At the CCSD(T)//ωB97X-D3(BJ) level, the gas-phase dissociation BMeI → BMe + I (remark: not checked against measurements) shows a BDE at 0 K of 2.31 eV.
At the r2SCAN+rVV10 level, w-AlN with 16.7% B on the cation sublattice, ordered as complete columns parallel to c (variable-cell relaxation to zero stress, Al40B8N48 supercell) shows a cell volume per cation of 19.06 Å3, a c/a of 1.596 and a mean dimensionless internal parameter, u of 0.3831.
According to HSE06, a hafnium vacancy defect in Hf1 O4 Si1 (I4_1/amd, tetragonal) (total magnetic moment 2 μB for q = +2 and 1 μB for q = +1, metastable configuration at q = +1) (remark: from an extrapolated curve; such barriers missed their lab check, and real ones can be far lower) has a classical h⁺ capture barrier (CCD curve crossing, q_initial = +1) of 0.06 eV and a Marcus barrier for hole capture in charge state +1 of 0.05 eV.
According to a collision-limit estimate on r2SCAN-D4//PBE0-D3(BJ), the gas-phase reaction InCl2(OH) → InCl2 + OH (remark: not checked against measurements) has a log10 of an upper bound on the high-pressure rate constant in s⁻¹ at 200 °C of -18.5, a log10 of an upper bound on the high-pressure rate constant in s⁻¹ at 300 °C of -12.2 and a log10 of an upper bound on the high-pressure rate constant in s⁻¹ at 400 °C of -7.8.
At the CCSD(T)//ωB97X-D3(BJ) level, the gas-phase dissociative electron attachment e⁻ + IrH2F2 → IrHF2 + H⁻ (remark: not checked against measurements) shows a thermochemical threshold at 0 K of 1.83 eV.
According to transition-state theory on PBE0-D3(BJ), the gas-phase reaction Ge(tBu)4 → GeH(tBu)3 + Me2C=CH2 (remark: not checked against measurements) has a decadic logarithm of k∞ in s⁻¹ at a temperature of 200 °C of -26.2, a decadic logarithm of k∞ in s⁻¹ at a temperature of 300 °C of -19.0 and a decadic logarithm of k∞ in s⁻¹ at a temperature of 400 °C of -14.0.
At the HSE06 level, a magnesium substitutional in Si (charge 0, spin 1, about C3v symmetry, nucleus: Si with 4 Si at 2.35 to 2.36 Å, 5.81 Å from the atom with the most spin, mean of 6 alike) (remark: the isotropic part lacks core polarization) shows a smallest-magnitude principal value of the ²⁹Si hyperfine tensor of -1.68 MHz, an intermediate-magnitude principal value of the ²⁹Si hyperfine tensor of -1.85 MHz and a ²⁹Si A-tensor eigenvalue of greatest magnitude of -5.16 MHz.
According to DLPNO-CCSD(T)/CBS//B3LYP-D4 plus ωB97M-V/SMD solvation, the transformation of Ti(OH)2(OOH)(NHTi(OH)3) into Ti(OH)2(OOH)(OP(O)(OH)2) by aqueous H3PO4 with release of Ti(OH)3(NH2) (purely implicit solvation in pure water, undissociated molecules at 1 M) (remark: checked against only a few measurements) has a ΔG of reaction (25 °C) of -85.6 kJ/mol.